Simulation summary

| crystal | space group | case | functional | remark | result |
|---|---|---|---|---|---|
| the reaction Al(iPr-amd)Cl2* → Al(iPr-amd)Cl* + Cl* on Al/Ni-terminated NiAl(110) | - | iPr-amd: N,N'-diisopropylacetamidinate | optB88-vdW//rev-vdW-DF2 | the same calculation in rev-vdW-DF2 missed its lab check | activation barrier from the adsorbed reactant 0.12 eV; energy of the transition state relative to the gas-phase reactant -1.21 eV |
| cyclo[CH2CH2CH2CH2CH2] adsorbed on Mo(110) | - | - | rev-vdW-DF2 | this method missed its lab check | adsorption energy (negative if bound) -0.56 eV; formation energy (against CH4(g) and H2(g)) 2.89 eV |
| AlMe3 adsorbed on hydroxylated α-Al2O3(0001), with 15.3 bridging OH per nm² | - | intact molecule, surface coverage 0.73 nm^-2 | HSE06-D3//r²SCAN+rVV10 | not checked against measurements | adsorption energy (against half a free Al2Me6 molecule) -1.25 eV |
| elementary step Ru(acac)2* + H* → Ru(acac)* + acacH* over Ru(10-11) | - | Hacac: acetylacetone (enol), acac: acetylacetonate | harmonic transition-state theory on optB88-vdW//rev-vdW-DF2 | the same calculation in rev-vdW-DF2 missed its lab check on barriers; only an estimate, as no saddle converged | log10 of the forward rate constant in s⁻¹ (200 °C, per site at unit coverages) -5.2; log10 of the forward rate constant in s⁻¹ (300 °C, per site at unit coverages) -1.8; log10 of the forward rate constant in s⁻¹ (400 °C, per site at unit coverages) 0.7 |
| Y2MgCu2 | P4/mbm | r2SCAN structure | r²SCAN+SOC + Boltzmann transport with a constant mean free path | not checked against measurements | transverse orbital magnetoresistance Δρ/ρ (averaged over three axes, with field times mean free path at 100 T nm) 3.2 %; transverse orbital magnetoresistance Δρ/ρ (averaged over three axes, with field times mean free path at 1000 T nm) 59 %; longitudinal orbital magnetoresistance Δρ/ρ (averaged over three axes, with field times mean free path at 100 T nm) 1.1 %; longitudinal orbital magnetoresistance Δρ/ρ (averaged over three axes, with field times mean free path at 1000 T nm) 14 % |
| zinc-blende SiGe | - | hydrogen at an interstitial site, ordered-alloy cell, N↑ − N↓ equivalent to 1 μB with defect charge 0 and 0 μB with defect charge -1 | r2SCAN | one charge is never the lowest (negative U); depends on the cell's size; from an extrapolated curve; such barriers missed their lab check, and real ones can be far lower | classical capture barrier from the configuration-coordinate curves (electron capture at charge 0) 1.08 eV; classical capture barrier from the configuration-coordinate curves (hole capture at charge -1) 0.00 eV |
| O interstitial in an amorphous In-Zn mixed oxide (In:Zn = 1:3 by moles of metal) | - | at a site where it rests at charge 0 as a peroxide ion, with O bonded to Zn at 1.98 Å, In at 2.18 Å, and O bonded to Zn at 1.94 Å, Zn at 2.08 Å, In at 2.27 Å, Fermi level at the conduction band minimum, against ½O2 | HISS | a learned potential made the glass; not checked against measurements, and a related check on crystals missed; one site in one model; includes a lasting rearrangement of the glass | formation energy (charge 0) 0.82 eV |
| amorphous SiO2 (4.1 OH/nm²) | - | etch step (*O)3Si(OH) + HF(g) → (*O)2SiF(OH) + *OH (HF breaking the Si-O back bond), initial Si site coordination: 4 O at 1.59/1.61/1.64/1.65 Å, A_cell = 1.45 nm² | transition-state theory on ωB97M-V//r²SCAN+rVV10 with a CCSD(T) cluster correction | r2SCAN+rVV10 missed its lab check on barriers; a higher saddle may lie on the way; one patch of a glass that a learned potential made; one site of one small amorphous model; the surface is metastable, as it has a lower form | log10 of the rate of crossing the barrier in s⁻¹ (from the gas at 1 Torr, per free site, 25 °C) -12.1; log10 of the rate of crossing the barrier in s⁻¹ (from the gas at 1 Torr, per free site, 250 °C) -6.0; log10 of the rate of crossing the barrier in s⁻¹ (from the gas at 1 Torr, per free site, 600 °C) -2.6; log10 of the rate constant of crossing the barrier in s⁻¹ (from the adsorbed state, 25 °C) -11.2; log10 of the rate constant of crossing the barrier in s⁻¹ (from the adsorbed state, 250 °C) -0.9; log10 of the rate constant of crossing the barrier in s⁻¹ (from the adsorbed state, 600 °C) 4.6 |
| monoclinic HfO2(010) between Mo(110) electrodes | - | Hf atom (bonded to 5 O at 2.00 to 2.46 Å and 1 Mo at 3.46 Å; 2.5 Å into the monoclinic HfO2(010) from the electrode's outer plane) in a stack | r2SCAN | one small model of the interface | Bader charge of Hf (ground state) 2.35 e; gain of electrons on the atom with a core hole (in the bands within about 1 eV of the Fermi level) 0.47 |
| AlMo3 | No. 223 | copper-for-aluminum substitution | RPBE + defect scattering theory | not checked against measurements | residual resistivity in the dilute limit 5.67 μΩ cm per at.% |
| AuCa3 | No. 62 | r²SCAN meta-GGA geometry, axes labelled b, a, c from longest to shortest | r²SCAN+SOC | - | ballistic conductance per area (across the (111) plane) 0.281 ×10¹⁵ S/m² |
| amorphous InGaZnO4 of low density (5.53 g/cm³) | - | O atom (bonded to 2 In and 1 Ga; 2.87 Å from the defect) at an O vacancy holding one H (charge -1; as H on metal; the missing O was bonded to 1 In and 2 Ga; nearest metals Ga at 1.6 Å, In at 2.1 Å, Ga at 2.5 Å, Zn at 3.4 Å and In at 3.5 Å) | r2SCAN | not checked against measurements; a learned potential made the glass; metals trap two of the electrons, and in HSE06 such forms are almost never as stable as charge +1; includes a lasting rearrangement of the glass; without the cell's charged background, about 0.2 eV higher per unit of positive charge; with the core hole its sign may differ | initial-state O 1s binding-energy shift (relative to its element's mean in the defect-free film) 0.25 eV; initial-state O 1s binding-energy shift (relative to the same atom without the defect) -0.14 eV |